Computed values

CsNaSn (space group P-3m1)
functional: rev-vdW-DF2
calculated band gap: 0.00 eV

Ag₂CdSiSeS₃(110) surface (space group Cm)
functional: r2SCAN
surface energy: 0.44 J/m²

CsCl-type RhBe
functional: r2SCAN
net magnetic moment: 0.00 μB per atom

CaCr₄C₄(100) surface (space group I4/m)
functional: RPBE
adsorption energy of H by RPBE: -0.57 eV

ordered GeSe₀.₅S₀.₅ (space group Pmc2₁)
functional: r2SCAN+rVV10
density: 4.75 g/cm³
energy above competing phases: 31 meV/atom
cohesive energy: 3.72 eV/atom

ordered Hf₀.₅Ti₀.₅O₂ (space group P-42₁m)
functional: r2SCAN
net magnetic moment: 0.00 μB per atom

PdB26N27 (space group P1)
functional: r2SCAN+rVV10
net magnetic moment: 0.00 μB per atom

KAg₂SbS₄ (space group I-42m)
functional: r2SCAN+rVV10
formation energy: -0.48 eV per atom

ordered AgIn₀.₅Ga₀.₅TeSe (space group C2), V_Te (q = 0) defect
functional: r2SCAN+rVV10
change of the net moment by a vacancy: 0.00 μB

MgTaO₄(110) surface (space group P-1)
functional: r2SCAN+rVV10
semilocal ionisation energy: 6.68 eV
semilocal electron affinity: 3.25 eV

La₂ZrO₅(11-2) surface (space group C2/c)
functional: r2SCAN
surface energy: 0.77 J/m²

LaCuTeS (space group P2₁/c)
functional: DD-r2SCANH with spin-orbit coupling
calculated band gap: 0.92 eV

Sr₄RuO₆ (space group R-3c)
functional: r2SCAN
density: 5.59 g/cm³
energy above competing phases: -2 meV/atom
cohesive energy: 5.36 eV/atom

Ti₄N(010) surface (space group Pmna)
functional: r2SCAN
adsorption energy of whole H2O in r2SCAN: -1.24 eV

Na₂CuTaSe₄ (space group C2/c)
functional: DD-RSH-CAM with spin-orbit coupling
calculated excess of the least direct gap over the band gap by DD-RSH-CAM: 0.07 eV

ZrTi₄N₆ (space group Cmcm), Cᵢ defect
functional: r2SCAN
binding energy of one added C atom: -3.90 eV
volume that one added C atom takes up: 10.5 Å³
change of the cell's net moment with one C atom added: 0.00 μB

CaZrNi2Si2 (space group P-3m1)
functional: r2SCAN
net magnetic moment: 0.00 μB per atom

SrLaFeO₄(110) surface (space group P4/nmm), slab: large
functional: the study of adsorption in HSE06+D4 (starting from r2SCAN's structures)
adsorption energy of OH by HSE06+D4: 0.04 eV

FeCo₄Ga (space group C2/m)
functional: r2SCAN
net magnetic moment: 1.64 μB per atom

Ba24CrHf5O36 (space group P-1)
functional: r2SCANh
remark: the magnetic order is undecided
net magnetic moment: 0.03 μB per atom

α-strontium metasilicate
functional: r2SCANh
calculated least direct gap: 6.27 eV
density: 3.67 g/cm³
energy above competing phases: -58 meV/atom
experimental value: density = 3.65 g/cm³ (monoclinic)

VCl₃·6H₂O (space group P2₁/c)
functional: r2SCAN+rVV10
volume: 10.4 Å³ per atom

UNiZn (space group P-62m)
functional: r2SCAN
volume: 16.9 Å³ per atom

Si(CN₂)₂ (silicon dicarbodiimide) (space group Pn-3m), Fᵢ defect
functional: r2SCAN, against HSE06's band edges
defect's deepest level, from the nearer band edge: 2.50 eV
defect's acceptor level, above the valence-band top: 2.50 eV

In4SnSe4 (space group Pa-3), interstitial Ni
functional: r2SCAN, against HSE06's band edges
defect's donor level, below the conduction-band bottom: 0.54 eV
defect's deepest level, from the nearer band edge: 0.54 eV

SrZnO₂ (strontium zinc oxide) (space group Pnma), gap: HSE06, wavelength: 589, thickness: 500
functional: r2SCAN
calculated Kane energy of the transition across the least direct gap: 1.69 eV

RbAlI₃(11-1) surface (space group P2₁/c)
functional: r2SCAN+rVV10
remark: perhaps lowered by a distortion
surface energy: 0.17 J/m²

Na2ThSe3 (space group C2/m)
functional: r2SCAN+rVV10
formation energy: -1.76 eV per atom

Sc7CrHf16N16 (space group Fmmm), no spin
functional: r2SCAN
volume: 13.8 Å³ per atom

Bi₂O₂Te (bismuth oxytelluride) (space group I4/mmm), Cuᵢ defect
functional: a hydrogen-like model (on r2SCAN's band mass)
remark: a hydrogen-like estimate
defect's donor level, below the conduction-band bottom: 0.00 eV
defect's deepest level, from the nearer band edge: 0.00 eV

monoclinic LaTaO4 (space group P21/c)
functional: HSE06 (on a learned potential's structures, which DFT didn't relax again where its forces were small, with any size correction from that potential's own relaxations, and in HSE06's lattice)
migration barrier for interstitial Cu along the easiest path, by HSE06: 0.398 eV

antiperovskite Y₃InC
functional: r2SCAN+rVV10
density: 5.54 g/cm³
energy above competing phases: -109 meV/atom
cohesive energy: 5.38 eV/atom
states at Fermi level: 0.07 per eV per atom